Calculated properties

crystal, symmetry, case, theory, remark, result
Al5GaN6, R32, -, RPBE, -, calculated band gap E_g 2.87 eV
Pb4SSe3, P4/mmm, "-4.5% uniaxial deformation along [001], cell otherwise fixed", hybrid DFT (HSE06), -, calculated band gap E_g 0.29 eV
cubic CoLaO3, Pm-3m, -, DFT-PBE, -, electronic DOS in a window of about ±0.2 eV centered on the Fermi energy 0.777 states/eV per atom; degree of spin polarisation around E_F -77.37 %; maximum local spin moment 1.178 Bohr magnetons
TiZrBr3Cl3, P31m, -, DFT-PBE, -, total magnetic moment per atom 0.04 Bohr magnetons per atom
PtMg2Li, Fm-3m, -1% (001) biaxial strain, DFT-PBE, -, volume per atom 16.6 A^3/atom
InGa5N6, Cm, -, GLLB-SC, -, hole eff. mass (directional harmonic avg.) 0.578 m_0
GaInSe2, -, two-dimensional crystal, DFT (LDA), doubtful, hole eff. mass (directional harmonic avg.) 3.829 m_0
coesite (SiO2), C2/c, +2.25% (001) biaxial strain, DFT (r2SCAN), -, mean in-plane stress σ_∥ (positive = tensile) 4.798 GPa
Al5Ga5C6N2, P3m1, +1.8% [11-20]/[1-100] shear strain, DFT-PBEsol, -, mean nearest-neighbour distance 1.944 angstrom; d_min(C–first shell) 1.889 angstrom; distance from C to its farthest first-shell neighbor 2.250 angstrom
MnAgF3, Pm-3m, -, DFT-PBE, not the ground state; doubtful: it includes the strain energy of another functional's geometry, heat of formation -1.74 eV/atom
Gd2CF2, P-3m1, -, WC, -, total magnetic moment per atom 2.80 Bohr magnetons per atom
SiWO4, Cmmm, -, r2SCAN+D3(BJ), -, volume per atom 9.3 A^3/atom